First-principles data

Calculations on HfZrSn2O8 in P-1 with rSCAN (remark: doubtful: it includes the strain energy of another functional's geometry) yield an energy of mixing from HfZr3O8 and HfSn3O8 in the C2/m structure of 20.64 meV/atom.
Calculations on an In-for-Mo substitution (In_Mo) in TiMoS4 in P-6m2 (1 in 4) with SCAN yield a density of states within about 0.4 eV of the Fermi level of 0.518 states/eV per atom.
Calculations on MoCrAl in I4mm with DFT (PBE) yield a density of states within about 0.2 eV of the Fermi level of 0.867 states/eV per atom and a mean Fermi velocity of 2.856 10⁵ m/s.
Calculations on CdZnTe2 in R3m with DFT (PBE) yield a computed smallest direct gap of 1.002 eV.
Calculations on a nanosheet of Sb4SSeTe4 in C2/m (2 layers) with hybrid DFT (HSE06) yield a computed band gap of 0.67 eV.
With DFT (PBE), we obtain for a Sb-for-Te substitution (Sb_Te) (next to 1 Cd and 3 Hg) in CdHg2Te3 in P3m1 (1 in 12) (remark: doubtful: it includes the strain energy of another functional's geometry) a substitution energy of 1.25 eV.
With DFT-LDA, we obtain for a (10-10)-oriented Pb5Sb surface in R32 (6.9 Å film) a work function of 3.85 eV.
Calculations on a (10-11) film of NaNbO3 (about 9 Å thick, with Se for the outermost O) with HSE06@PBE yield an electron affinity of 3.06 eV.
With SevenNet-l3i5 (machine-learned potential), we obtain for Zr2Ti3N5 in C2/m a bulk modulus of 264 GPa.
With DFT (r2SCAN), we obtain for a (010)-oriented Y2Al3SnSi surface in Cm (6.2 Å film) a density of states within about 0.2 eV of the Fermi level of 0.538 states/eV per atom.
Calculations on HfSSe in P3m1 with DFT-LDA yield a computed smallest direct gap of 1.427 eV.
Calculations on a (10-10)-oriented B6N3As2P surface in P31m (4.5 Å film) with DFT (PBE) yield a mean distance to the nearest neighbour of 1.618 Å, a distance between the film's outermost nuclei of 3.782 Å and a shortest distance between two atoms of 1.436 Å.
With DFT (r2SCAN), we obtain for osbornite (titanium mononitride) a density of states within about 0.2 eV of the Fermi level of 0.407 states/eV per atom and a mean Fermi velocity of 7.312 10⁵ m/s.
Calculations on Tl2SiF6 in Fm-3m with DFT (PBE) yield a computed widest gap near the Fermi level of 4.890 eV and a computed gap between filled and empty levels of 4.890 eV.
With DFT-LDA, we obtain for a neutral Si-site vacancy (V_Si) (site 1 of 7) in CGe4Si7 in Cm (36-atom cell) a density of states within about 0.4 eV of the Fermi level of 0.183 states/eV per atom.
With DFT (PBE), we obtain for a (110)-oriented NiMg surface in Pm-3m (8.5 Å film) a density of states within about 0.2 eV of the Fermi level of 0.497 states/eV per atom.